DFT results

With r2SCAN, we obtain for B on C's site with added H near the SiO$_{2}$/4H-SiC(11$\bar{2}$0) interface (2.2 Å from interface 1, 4H-SiC side) (remark: one site in one model; includes a wider rearrangement of the stack; not checked against measurements) a binding energy (positive if bound) relative to interstitial H 6.8 Å into the 4H-SiC, Fermi level at the VBM of 4H-SiC of 1.10 eV.